| formula | symmetry | system | theory | remark | result |
|---|---|---|---|---|---|
| bare TiN(100) slab | - | one impact of a neutral 25 eV Ar atom, incident along the normal, on a line that passes 1.08 Å from N at the top and 1.12 Å from Ti 0.2 Å below the top, slab at 0 K, depths below the host's highest atom, negative above it | r2SCAN molecular dynamics | one trajectory, not a mean | shortest projectile–atom distance in the 1.2 fs snapshot 4.07 angstrom; shortest projectile–atom distance in the 7.1 fs snapshot 3.44 angstrom; shortest projectile–atom distance in the 13 fs snapshot 2.84 angstrom; shortest projectile–atom distance in the 19 fs snapshot 2.27 angstrom; shortest projectile–atom distance in the 25.5 fs snapshot 1.87 angstrom; shortest projectile–atom distance in the 30.4 fs snapshot 1.68 angstrom |
| Ga2O3 in the amorphous state | - | Ga atom (bonded to 4 O; to 5 O without the defect; 2.29 Å from the defect) at an O vacancy (charge 0; the missing O was bonded to 3 Ga; nearest metals Ga at 1.4 Å, Ga at 1.6 Å, Ga at 2.3 Å, Ga at 3.1 Å and Ga at 3.6 Å) | DFT-r2SCAN | such values missed their lab check; a learned potential made the glass | ⁷¹Ga quadrupole coupling constant (C_Q) 19.2 MHz; asymmetry parameter η of the electric field gradient tensor 0.52 |
| isolated Zn adatom at the A-type step (square microfacet) of Cu(111) | - | - | transition-state theory on RPBE with r2SCAN+rVV10's prefactor | the same calculation in r2SCAN+rVV10 missed its lab check on barriers; only a scale, as the barrier is under 3 kT | Γ_hop per path for step descent at 400 °C 1.6e+11 s⁻¹ |
| transition state of the gas-phase silylation Mo(CH2CHCH2)Cp(CO)2 + SiHCl3 → Mo(SiCl3)Cp(CO)2 + CH3CHCH2 | - | singlet path | ωB97X-D3(BJ) | - | breaking Mo–C bond length 2.34 angstrom; Mayer bond index of the breaking Mo···C bond 0.81; breaking H–Si bond length 2.43 angstrom; Mayer bond index of the breaking H···Si bond 0.05; bond-forming Mo···Si distance 2.48 angstrom; Mayer bond index for the forming Mo-Si bond 0.91 |
| the gas-phase protolysis W(OH)2Cl4 + H2O → W(OH)3Cl3 + HCl | - | - | PW6B95-D3(BJ)//ωB97X-D3(BJ) | the same calculation in ωB97M-V missed its lab check on activation energies | activation enthalpy ΔH‡ at 298 K for the singlet pathway from isolated reactants 67.1 kJ mol⁻¹ |
| hydroxylated α-cristobalite SiO2(101) (single silanols, 4.9 OH/nm²) | - | reaction In-O-H* + SiH3(NiPr2) → In-O-SiH3* + HNiPr2 (next cycle's ligand exchange; following O-H* + InMe3 → O-InMe2* + CH4 and then O-InMe2* + H2O → O-InMe(OH)* + CH4 and then O-InMe(OH)* + H2O → O-In(OH)2* + CH4; the grafted In is bonded to one O and one OH of the surface), 1.63 nm² cell | r2SCAN+rVV10 | the starting surface has a lower form; charges from the smooth valence density | transition-state Bader charge of the reacting silicon atom 2.68 e; transition-state Bader charge of the reacting nitrogen atom -1.41 e |
| reaction H2* + Cl* → HCl* + H* on Ru/Si-terminated CsCl-type RuSi(110) precovered with 8.2 Cl per nm² | - | 0.97 nm² cell | rev-vdW-DF2 | not checked against measurements; the layer rearranges into a higher form than its reference, and a lower one may exist; the surface itself rearranges; the layer rearranges into a lower form than its reference; the layer has a lower arrangement that the search missed; the search may have missed a lower arrangement of the layer | energy change of the surface reaction, each species adsorbed on its own 0.13 eV |
| free-standing Hf0.5Zr0.5O2 slab (parent phase: monoclinic P21/c, orientation: (011), cation layers: 8) | - | Hf and Zr in alternate planes, with 1 HF taken up on each face per 38 Å² cell | r2SCAN+rVV10 | not checked against measurements | surface formation energy (mean of both faces, relative to the crystal and free HF at 0 K) 0.63 J/m2; E_form from bulk monoclinic P21/c and free molecular HF at 0 K 184.9 meV per cation; ΔE_ads per HF vs. the bare slab (exothermic if negative) -2.951 eV |
| MoOBr* on tetragonal MoSi2(110) (Mo/Si termination) | - | - | rev-vdW-DF2 | this method missed its lab check | adsorption energy (negative values indicate binding) -5.53 eV; energy of formation from Mo(s), HBr(g), H2O(g) and H2(g) -2.14 eV |
| CuBr(110) | - | reaction Cu(CO)2* + Br* → Cu vacancy + CuBr(CO)2(g) at a top Cu atom (originally bonded to 3 Br), 1.78 nm² cell | rev-vdW-DF2//r2SCAN+rVV10 | not checked against measurements; a state may be metastable; the whole slab distorted, so it may not be the real surface | energy to desorb the etch product 1.62 eV |
| CH2C(O)CHC(CH)O* dissociation into CH2C(O)CHCO* and CH* on Pt(111) | - | - | rev-vdW-DF2 | - | transition-state C–C bond length for the bond being broken 1.84 angstrom; rigid-slab imaginary frequency at the first-order saddle point, given as a positive number 512 cm^-1; net atomic Bader charges summed over the adsorbate in the transition state -0.44 e; E_ZPE(TS) − E_ZPE(IS) -0.10 eV |
| alpha-Al2O3 | R-3c | C on Al's site next to Zn on Al's site, charge -1, spin 1/2, about C1 symmetry, nucleus: Zn with 6 O at 1.92 to 2.20 Å, part of the defect, 2.84 Å from the atom with the most spin | PBEsol on HSE06 geometries | the isotropic part lacks core polarization | isotropic hyperfine coupling constant of ⁶⁷Zn 2.07 MHz; axial hyperfine parameter b(⁶⁷Zn) (where A∥ = a + 2b) 0.35 MHz |
| Si0.5Ge0.5(100), with OH on each dimer's Si and H on its Ge, on alternate sides of the row | - | band of the Hf-O stretch of O bonded to Hf and Si (mixed with the motion of the slab's own bonds; one mode per cell) at the reacting site after the step O-H* + Hf(NMe2)4 → O-Hf(NMe2)3* + HNMe2, 1.2 nm² cell | DFT-PBEsol | not checked against measurements; one random arrangement of the alloy; the product may have lower forms | infrared intensity I⊥ (per cell, field perpendicular to the surface plane) 9.0 km/mol |
| Cl diffusion along the coincidence interface of Cu(111) with bcc Ta(110) | - | matched at 14:10 surface cells, rotated by 10.2°, Ta strained by 3.1% and -2.7% | DFT-PBEsol | the same calculation in r2SCAN missed its lab check; an idealized interface | substitutional Cl energy relative to the most stable Cl site there 0.26 eV; substitutional chlorine–copper vacancy pair energy relative to the most stable chlorine state there 0.00 eV; energy of the Cl interstitial/interstitialcy relative to the lowest-energy Cl configuration there 0.34 eV |
| yttrium aluminum nitride (YAl3N4) | No. 8 | Bi on the Y site (Bi_{Y}), an ordered alloy | DD-RSH-CAM | - | emission bandwidth at 300 K for hole capture by a center of charge +1 0.57 eV |
| SiO2 film on Si3N4 | - | Si dangling bond (backed by three N) with added Br (charge 0; 2.6 Å into the amorphous Si3N4 from the interface; nearest its centre are Br at 1.1 Å, Si at 1.1 Å and N at 2.3 Å) in a stack | PBEsol on HSE06 geometries | atoms' shifts narrowly missed their lab check; one small model of the interface | initial-state contribution to the defect-induced N 1s binding-energy shift of an atom 3.1 Å from the defect's center -0.31 eV; initial-state contribution to the defect-induced O 1s binding-energy shift of an atom 3.2 Å from the defect's center -0.01 eV; initial-state contribution to the defect-induced Si 2p binding-energy shift of an atom 3.4 Å from the defect's center 0.05 eV; initial-state contribution to the defect-induced Si 2p binding-energy shift of an atom 3.5 Å from the defect's center 0.07 eV; initial-state contribution to the defect-induced N 1s binding-energy shift of an atom 3.5 Å from the defect's center 0.03 eV; initial-state contribution to the defect-induced Si 2p binding-energy shift of an atom 3.8 Å from the defect's center 0.07 eV |
| amorphous oxide of In and Zn in the atomic ratio 2:1 | - | In atom (with a share of the trapped electrons; neighbours O at 2.10, 2.10 and 2.34 Å; H at 2.39 Å; nearest metal In at 2.78 Å; 1.41 Å from the defect) at an O vacancy holding one H (charge -1; as H on metal; the missing O was bonded to 2 In and 1 Zn; nearest metals In at 1.4 Å, In at 2.0 Å, Zn at 3.1 Å, Zn at 3.2 Å and In at 3.7 Å) | DFT-r2SCAN | not checked against measurements; a learned potential made the glass; metals trap two of the electrons, and in HSE06 such forms are almost never as stable as charge +1; includes a lasting rearrangement of the glass; without the cell's charged background, about 0.2 eV higher per unit of positive charge; with the core hole its sign may differ | In 1s XPS binding energy shift (initial-state approximation) referenced to the mean of all In sites in the defect-free film 0.65 eV; initial-state ΔBE(In 1s) vs. the same atom without the defect 0.71 eV |
| titanium aluminum nitride (Ti2AlN) | No. 194 | MAX-phase structure, in shear on (10-10) along [-12-10], other stresses relaxed | RPBE | not checked against measurements | engineering shear strain at peak shear stress 24.5 % |
| β-ZrF4(100) | - | reaction Zr* + 4 F* + 2 CF3COOH(g) → Zr vacancy + ZrF2(CF3COO)2(g) + 2 HF(g) at a top Zr atom (originally bonded to 6 F), 1.54 nm² cell | r2SCAN+rVV10 | this method missed its lab check on which materials etch | overall reaction energy, normalised to the number of atoms removed 3.89 eV |
| diffusion of the pair of substitutional Cu and a vacancy on Al sites along the Σ11 (113)[1-10] symmetric tilt grain boundary in L12 Al3Sc | - | - | RPBE | not checked against measurements; a lower path may exist | migration energy along [1-10] 0.76 eV; migration energy along [33-2] 1.16 eV; lowest-direction migration energy relative to bulk -0.25 eV; migration barrier in the easiest direction minus the bulk's, plus the segregation energy -0.07 eV |
| an intermediate of the gas-phase ligand exchange RuF5 + SiH2I2 → RuF4I + SiH2FI | - | quartet, with both the old and the new bonds | r2SCAN-D4//ωB97X-D3(BJ) | not checked against measurements | ΔH(298 K) relative to separated reactants -42.1 kJ mol⁻¹ |
| the reaction SiH3CH3* → CH3* + SiH3* on Ni/Si-terminated NiSi(111) precovered with 1.7 CH2CHCH2 per nm² | - | 1.16 nm² cell | harmonic transition-state theory on RPBE//rev-vdW-DF2 | the reactant is unbound in this method, so this means little | log10 of the forward rate coefficient in s⁻¹ at 200 °C -3.3; log10 of the forward rate coefficient in s⁻¹ at 300 °C -1.0; log10 of the forward rate coefficient in s⁻¹ at 400 °C 0.6 |
| reaction Ru(PhEt)(chd)* → Ru(chd)* + PhEt* on Ru(0001) precovered with 7.5 O per nm² | - | 1.59 nm² cell, PhEt: ethylbenzene, chd: 1,3-cyclohexadiene | harmonic transition-state theory on RPBE//rev-vdW-DF2 | may be too fast, as any rise to the separated fragments isn't counted; the reactant is unbound in this method, so this means little | log10 of the forward rate coefficient in s⁻¹ at 200 °C 9.5; log10 of the forward rate coefficient in s⁻¹ at 300 °C 10.4; log10 of the forward rate coefficient in s⁻¹ at 400 °C 11.0 |
| B substituted at the Zr position in non-crystalline Zr41Si11N48 | - | mean over sites | PBEsol on r2SCAN geometries | not checked against measurements; a learned potential made the glass; some hops don't start from their lowest state; sites were chosen for an easy hop of the host's atom | vacancy-mediated migration barrier into an adjacent Zr vacancy 1.26 eV |
| (OH + H)/Si(100)-(2×1) (one pair per dimer, all OH on one side of the row) | - | C atom (in CH2O; bonded to 2 H and O, and to Si of the surface) of reacted HCHO (inserted into a surface Si-Si bond), coverage 0.85 per nm² | r2SCAN on r2SCAN+rVV10 geometries | the surface is metastable, as it has a lower form; other products may be lower | ground-state q_Bader(C) -0.10 e; Bader charge on C in the core-hole state, including the charge of the hole -0.78 e; extra electrons in the adsorbate's Bader volumes with the core hole relative to the ground state (overestimate of charge transfer) 0.37 |
| the aqueous cleavage of the Si-N bond of Si(NH2)3-NH2 (a cluster model of silicon nitride) by HF | - | no further explicit waters, etchant at 1 mol/L, associative path | DLPNO-CCSD(T)/CBS//B3LYP-D4 plus ωB97M-V/SMD solvation | this method missed its lab check | ΔG(separated reactants → reactant complex) at 25 °C -13.1 kJ mol⁻¹; Gibbs energy of activation for TS1 measured from the separated reactants (Si-F formation and H transfer, 25 °C) 22.4 kJ mol⁻¹; free energy of the adduct intermediate relative to the isolated reactants at 25 °C -63.6 kJ mol⁻¹; ΔG‡(TS2) with respect to the separated reactants for Si–N bond scission at 25 °C -50.1 kJ mol⁻¹; relative free energy of the product complex (PC) at 25 °C, with the sum of the isolated reactants set to zero -74.9 kJ mol⁻¹ |
| 4H-SiC | P63mc | P on Si's site next to S on C's site, in its lowest form at each charge | DFT-HSE06 | the pair may not be bound; not checked against measurements | lowest principal elastic dipole moment at charge +3 and EF = Ev (positive sign: defect expands the lattice) 2.0 eV; intermediate principal value of the elastic dipole tensor (positive = expansive) for charge state +3, Fermi level at the VBM 15.0 eV; largest elastic dipole eigenvalue at charge +3, Fermi energy at the valence-band maximum (positive if the lattice expands) 16.4 eV |
| restructured hydroxylated hexagonal La2O3(0001) carrying OH, following ligand exchange of 5.0 OH nm⁻² for Br | - | removal of one surface atom as LaBr3(g), 1.20 nm² cell | rev-vdW-DF2//r2SCAN+rVV10 | not checked against measurements; a rebuilt layer, which a real surface needn't reach; an upper bound | energy of removal at the most favourable site found, using surface ligands where any are needed 6.14 eV |
| Eu-doped, O-deficient tetragonal ZrO2 (P42/nmc) with Eu on 12.5% of cation sites and compensating vacancies on 3.12% of O sites | - | stress-free, one quasi-random Zr28Eu4O62 cell | DFT (LDA) | the same calculation in r2SCAN+rVV10 missed its lab check; a more distorted form of the stress-free polar phase is lower | relative energy with respect to the ferroelectric Pca2_1 phase -72.7 meV per formula unit |
| clean Ni(111) | - | reaction H2 → H* + H* (dissociative adsorption), 0.83 nm² cell | r2SCAN+rVV10 | - | R(H-H) in the transition-state geometry, bond broken 1.10 angstrom; lower bound on the magnitude of the imaginary frequency at the transition state 737 cm^-1 |
| N adatoms on the stepped Rh(211) surface | - | 1.4 N atoms/nm², most stable site | rev-vdW-DF2 | - | maximum atomic displacement d_max in the host 0.15 angstrom; host strain energy E_strain 0.26 eV |
| interstitial H near the interface of HfO2/SiO2 on Si(001) | - | 0.5 Å into the amorphous SiO2 from interface 4, the lower (001) face of Si against SiO2, bonded to 1 O at charge +1, bonded to 1 Si at charge -1 | HISS | one site in one model; one charge is only metastable; its rebonding leaves an atom further out short of a bond; its depth differs with its charge; the same calculation in HSE06 missed its lab check | ε(+1/0) − E_VBM, Si 1.43 eV; ε(0/-1) − E_VBM, Si -0.07 eV |